Simulation summary

[PBEsol] cubic Li3Sb, uniaxial ε_[111] = +1%, ε_⊥ = 0: E_strained − E_unstrained = 0.456 meV atom⁻¹, σ_uniaxial (tensile > 0) = 0.973 GPa
[PET-MAD-S 1.6 (machine-learned potential)] AlInPAs (space group P3m1, trigonal), ε_biax = -1.2% in the (0001) plane: E_strained − E_unstrained = 3.351 meV atom⁻¹, mean in-plane stress (negative in compression) = -1.872 GPa
[GFN1-xTB (tight binding)] zinc-blende InP (space group F-43m), -0.75% uniaxial strain along [001]: E_strained − E_unstrained = 0.219 meV atom⁻¹, σ_uniaxial (tensile > 0) = -0.364 GPa
[PET-OMat-S (machine-learned potential)] Sc2AlN3 (space group P-3m1), +1% biaxial strain in the (10-10) plane: E_strained − E_unstrained = 2.840 meV atom⁻¹, mean in-plane stress (negative in compression) = 4.236 GPa
[AM05] LiKSe (space group P4/nmm, tetragonal), biaxially strained by +1.5% in the (110) plane, cell otherwise fixed: E_strained − E_unstrained = 1.659 meV atom⁻¹, mean in-plane stress (negative in compression) = 0.803 GPa
[PET-OMat-S (machine-learned potential)] ordered Si0.5Ge0.5 (space group P-3m1, trigonal), ε_biax = +1% in the (0001) plane: E_strained − E_unstrained = 2.466 meV atom⁻¹, mean in-plane stress (negative in compression) = 1.763 GPa
[LDA] HfSiC2 (space group P3m1, trigonal), uniaxial strain ε = +2% along [1-100]: E_strained − E_unstrained = 3.218 meV atom⁻¹, σ_uniaxial (tensile > 0) = 4.075 GPa
[LDA] C (space group R-3m), -3% biaxial strain in the (0001) plane: E_strained − E_unstrained = 67.57 meV atom⁻¹, mean in-plane stress (negative in compression) = -43.99 GPa
[PET-OMAD-S+D3(BJ) (machine-learned potential)] rock-salt NaF (space group Fm-3m), +1% uniaxial strain along [111]: E_strained − E_unstrained = 0.285 meV atom⁻¹, σ_uniaxial (tensile > 0) = 0.749 GPa
[PET-MAD-S 1.6 (machine-learned potential)] zinc-blende GaSb (space group F-43m), -3% uniaxial strain along [001], other dimensions held: E_strained − E_unstrained = 5.952 meV atom⁻¹, σ_uniaxial (tensile > 0) = -2.288 GPa
[PET-OMat-S (machine-learned potential)] ordered Sc0.5In0.5N (space group P4/mmm, tetragonal), ε_biax = -2% in the (001) plane: E_strained − E_unstrained = 10.67 meV atom⁻¹, mean in-plane stress (negative in compression) = -7.322 GPa
[PET-OMat-S (machine-learned potential)] zinc-blende GaAs, ε_biax = -1.5% in the (111) plane: E_strained − E_unstrained = 4.694 meV atom⁻¹, mean in-plane stress (negative in compression) = -2.191 GPa